DFT results

Q: What does DD-r2SCANH give for delafossite CuO₂Y (space group #166)?
A: The calculated largest gap near E_F is 4.479 eV and the calculated energy gap between occupied and unoccupied states is 4.479 eV.
Experiment gives CuO2Y (phase not stated) an optical gap of 3.5 eV.

Q: What does CAM-B3LYP+SOC give for a neutral missing tellurium atom (VTe) (site 1 of 6) in Cd₂HgTe₃ (space group #8) (36-site supercell)?
A: The calculated largest gap near E_F is 3.477 eV and the calculated energy gap between occupied and unoccupied states is 3.477 eV.

Task: estimate the HSE result for oxygen at the nitrogen position (ON) in C₆Cd₂N₆Os (space group #162) (substitution level 1/18).
Answer: calculated largest gap near E_F 3.611 eV and calculated energy gap between occupied and unoccupied states 0.000 eV

Task: estimate the HSE result for a neutral missing selenium atom (VSe) in HgSe₂Tl₂ (space group #14) (30-site supercell).
Answer: calculated largest gap near E_F 1.431 eV and calculated energy gap between occupied and unoccupied states 1.431 eV

Q: What does HSE give for a neutral native phosphorus interstitial (Pᵢ) in In₂P₂Ra (space group #194) (30-site supercell)?
A: The calculated largest gap near E_F is 0.266 eV, the calculated energy gap between occupied and unoccupied states is 0.000 eV, the total spin moment per cell is 1 μ_B and the highest spin magnetic moment among all atomic sites is 0.228 μ_B.

Task: estimate the revM11 result for AgCl₆CsSn (space group #149).
Answer: calculated largest gap near E_F 8.625 eV and calculated energy gap between occupied and unoccupied states 8.625 eV

Q: What does HSE give for iodine at the selenium position (ISe) in AgAl₃As₂Se₂ (space group #115) (25% I substitution)?
A: The calculated largest gap near E_F is 0.640 eV and the calculated energy gap between occupied and unoccupied states is 0.000 eV.

Task: estimate the mBJ result for Ge7Si (space group P-4m2).
Answer: calculated largest gap near E_F 0.886 eV and calculated energy gap between occupied and unoccupied states 0.886 eV